DFT results

formula & space group & case & method & remark & result \\
\hline
Pt3 S4 Se4 Sn1 & #8 & neutral S_Pt (next to 3 S and 3 Se), 36-atom cell & HSE06+D3(BJ) & - & computed widest gap near the Fermi level 0.785 eV; computed gap between filled and empty levels 0.785 eV \\
4Ha-tantalum diselenide & - & Ga_Ta (site 1 of 3), 25% Ga & LDA (VWN) & - & density of states within about 0.4 eV of the Fermi level 0.662 states/eV per atom \\
Ca1 Sb2 Zn2(10-11) surface & #164 & 10.2 Å film & PBEsol & - & ionization energy 4.04 eV \\
Ir1 Ni1 Sb2 Sr1(100) surface & #129 & 6.8 Å film & HSE06 & - & density of states within about 0.2 eV of the Fermi level 0.556 states/eV per atom \\
alpha-NaHg(001) surface & - & 10.3 Å film & PBEsol & - & mean distance to the nearest neighbour 3.083 Å; distance between the film's outermost nuclei 8.578 Å; shortest distance between two atoms 2.992 Å \\
B2 CoFe & #221 & Rh_Co, 1 in 16 & PBEsol+DMFT & - & largest lasting moment of a d shell in the paramagnet 2.454 μB; largest instantaneous moment of a d shell 2.706 μB \\
Cd5 Se3 Te4 Zn2 & #160 & - & r²SCAN & - & computed widest gap near the Fermi level 0.646 eV; computed gap between filled and empty levels 0.646 eV \\
silver tricyanomethanide (AgC4N3) & #46 & Au_Ag, 1 in 6 & rev-vdW-DF2 & doubtful: it includes the strain energy of another functional's geometry & substitution energy 0.59 eV \\
Al5 Cu1 Pt1 Sr1(010) surface & #44 & 14.6 Å film & BEEF-vdW & - & density of states within about 0.2 eV of the Fermi level 0.326 states/eV per atom \\
Br3 Co1 Fr1 & #194 & neutral V_Co, 30-atom cell, from the pure elements & r²SCAN & - & defect formation energy 3.17 eV \\
Au2 Rh1 Y1 & #123 & neutral B_i, 32-atom cell, from the pure elements & PBEsol & - & defect formation energy 1.07 eV \\
Ge2 Mo1 Zr2 & #127 & - & optPBE-vdW & doubtful: it includes the strain energy of another functional's geometry & energy of formation -0.65 eV/atom \\
Ag8 As6 Ba4 Bi1 Sn1 & #121 & - & r²SCAN & doubtful & density of states within about 0.4 eV of the Fermi level 0.310 states/eV per atom \\
RuPdZnGa & F-43m & neutral Zn-on-Ga antisite, 32-atom cell, from the pure elements & r2SCAN+rVV10 & - & defect formation energy 0.70 eV \\
theta-TaN & P-6m2 & Lu substituting for Ta, 1 in 18 & r²SCAN & - & density of states within about 0.4 eV of the Fermi level 0.248 states/eV per atom \\
Al6 Cu6 Ti1 & #12 & neutral Cu_Al (site 1 of 3), 26-atom cell & LDA & - & density of states within about 0.4 eV of the Fermi level 0.359 states/eV per atom \\
phosphorus pentabromide (PBr5) & #57 & neutral V_Br (site 1 of 4), 48-atom cell, Br-rich & MACE-MPA-0 (machine-learned potential) & - & defect formation energy 0.83 eV \\
Li1 O3 Ru1(001) surface & #62 & 5.0 Å film & HSE06 & doubtful: it includes the strain energy of another functional's geometry & surface energy 1.07 J/m2 \\
cinnabar-type HgSe & P3221 & Nb substituting for Hg, 1 in 12 & r2SCAN+D3(BJ) & doubtful: the moment doesn't fit the electron count, so bands are partly filled on this k-mesh & net spin moment of the cell 0.556 μB; largest spin moment on one atom 0.491 μB \\
TaAs2 & C2/m & - & r²SCAN & - & volume 18.1 Å³/atom \\
C3 Ge1 Si3 Sn1 & #1 & - & LDA & - & density of states within about 0.4 eV of the Fermi level 0.135 states/eV per atom \\
F13 S1 Sr4 Zn3 & #189 & middle pair & HSE06 & doubtful: the cell's symmetry or starting geometry may have kept it from a lower structure & interaction energy of the pair (negative for attraction) 0.350 eV \\
Au5 Pt1(010) surface & #65 & 17.9 Å film & PBEsol & - & surface energy 1.26 J/m2 \\
L12 TiPt3 & - & Bi_Pt, 1 in 24 & r²SCAN & - & lattice constant a 3.951 Å; mean distance from the doped site to its 12 nearest neighbours 2.885 Å; change in volume per atom 2.348 % \\
O4 Rb2 Zn3 & #15 & neutral V_Rb, 36-atom cell, from the pure elements & PBEsol & - & defect formation energy 2.75 eV \\
Ag1 Au1 Pd1 Sc1 & #119 & neutral Ag_Sc, 32-atom cell & HSE06 & - & density of states within about 0.4 eV of the Fermi level 0.338 states/eV per atom \\
Ba1 Ge2 Ir1 Ru1(100) surface & #119 & 8.5 Å film & vdW-DF2 & - & ionization energy 3.58 eV \\
Pd4 Si4 Sr1 & - & (100)-cut slab, about 8 Å thick (on the ordered crystal's own axes), with Pt for the outermost Pd & r²SCAN & - & density of states within about 0.2 eV of the Fermi level 0.308 states/eV per atom \\
barium bismuthate (BaBiO3) & #146 & neutral V_Ba (site 2 of 2), 30-atom cell & PBEsol+D3(BJ) & doubtful & net spin moment of the cell 0.250 μB; largest spin moment on one atom 0.039 μB \\
lacunar spinel V4AlS8 & #216 & Se_S (4-fold site), 1 in 16 & HISS & doubtful: the cell isn't fully relaxed & density of states within about 0.4 eV of the Fermi level 0.001 states/eV per atom; net spin moment of the cell 14 μB; largest spin moment on one atom 1.876 μB \\
Na1 Se2 Tb1(11-20) surface & #166 & 8.2 Å film & PBEsol & - & net moment 1.50 μB/atom \\
O1 Sc3 Sn1 & #127 & - & HSE06 & - & density of states within about 0.2 eV of the Fermi level 0.419 states/eV per atom \\